First-principles data

Task: estimate the r²SCAN ΔSCF on r²SCAN+rVV10 geometries result for a C atom (in C9H21O3Ti; bonded to H, O and 2 C; one of 3 alike) of the adsorbed product of the step O-H* + Ti(OiPr)4 → O-Ti(OiPr)3* + iPrOH on hydroxylated α-Al2O3(0001), with 15.3 bridging OH per nm² (coverage 0.73 per nm²) (remark: not checked against measurements; the product may have lower forms).
Answer: core-level C 1s binding-energy shift (relative to C bonded to H, O and 2 C in gaseous Ti(OiPr)4) -1.57 eV, initial-state part of the C 1s shift (relative to C bonded to H, O and 2 C in gaseous Ti(OiPr)4) -0.79 eV and final-state (screening) part of the C 1s shift (relative to C bonded to H, O and 2 C in gaseous Ti(OiPr)4) -0.78 eV